First-principles data

formula & symmetry & system & functional & calculated smallest direct gap [eV] \\
\hline
monoclinic GeN2OSi & #4 & (1 0 0) facet, 4.8 Å film & LDA & 2.882 \\